Simulation summary

Formula; Symmetry; System; Theory; Result
Ru7Rh2Pt5; P3m1; -; r2SCAN; D(E) averaged from about 0.4 eV below to about 0.4 eV above EF 1.158 states/eV per atom
orthorhombic SrHgSn; Cmc21, #36; neutral vacant Hg site (Va_Hg), 24 atoms/cell; PBEsol; D(E) averaged from about 0.4 eV below to about 0.4 eV above EF 0.320 states/eV per atom
hexagonal ZrMo2N3; P63/mcm, #193; -; PBEsol; "D(E) averaged from about 0.4 eV below to about 0.4 eV above EF 0.451 states/eV per atom; Voigt–Reuss–Hill shear modulus 179.8 GPa; Hill-averaged Young's modulus 456.2 GPa; C11 485.6 GPa; C12 250.4 GPa; C13 189.1 GPa"
L12 TiRh3; -; Pt atom occupying a Ti lattice site (Pt_Ti), 1 of 8 replaced; HSE06; D(E) averaged from about 0.4 eV below to about 0.4 eV above EF 0.544 states/eV per atom
Mn5Si3-type Zr5Si3; P63/mcm; -; LDA; D(E) averaged from about 0.4 eV below to about 0.4 eV above EF 0.540 states/eV per atom
Mg4RhNi; I422; neutral O interstitial, 24-atom cell; PBEsol; D(E) averaged from about 0.4 eV below to about 0.4 eV above EF 0.446 states/eV per atom
BaCaMg; I4mm; Cu substituting for Mg, 1 in 9; r2SCAN+SOC; D(E) averaged from about 0.4 eV below to about 0.4 eV above EF 1.016 states/eV per atom
monoclinic TaW7As8; Cm, #8; -; PBEsol; "D(E) averaged from about 0.4 eV below to about 0.4 eV above EF 0.495 states/eV per atom; excess enthalpy over a mechanical mixture of Pnma WAs and Pnma TaAs -2.737 meV per atom"
Hf6Ga2N; P4/mmm; -; r2SCAN; D(E) averaged from about 0.4 eV below to about 0.4 eV above EF 0.735 states/eV per atom
GaGeSb; P-3m1; As substituting for Ge, 1 in 8; LDA; D(E) averaged from about 0.4 eV below to about 0.4 eV above EF 0.157 states/eV per atom
tetragonal Pt2NiZn; P4/mmm, #123; -; r2SCAN; D(E) averaged from about 0.4 eV below to about 0.4 eV above EF 0.879 states/eV per atom
trigonal Pd6SnTe2; P31m, #157; Br atom occupying a Te lattice site (Br_Te), 1 of 12 replaced; PBEsol; D(E) averaged from about 0.4 eV below to about 0.4 eV above EF 0.436 states/eV per atom
cubic ordered Ta0.4375Nb0.5625; Pm-3m, #221; -; HSE06; D(E) averaged from about 0.4 eV below to about 0.4 eV above EF 1.172 states/eV per atom
Ti8N4O; P-4m2; C substituting for N (site 2 of 3), 1 in 8; r2SCAN; D(E) averaged from about 0.4 eV below to about 0.4 eV above EF 0.572 states/eV per atom
monoclinic Ti4MoAl3; Cm, #8; neutral Mo-on-Al antisite defect (Mo_Al) (next to 4 Al, 2 Mo and 6 Ti), 32 atoms/cell; LDA; D(E) averaged from about 0.4 eV below to about 0.4 eV above EF 0.894 states/eV per atom
tetragonal ordered Zr0.5Ti0.5N; P4mm, #99; C atom occupying a N lattice site (C_N) (site 3 of 6), 1 of 24 replaced; HSE06; D(E) averaged from about 0.4 eV below to about 0.4 eV above EF 0.317 states/eV per atom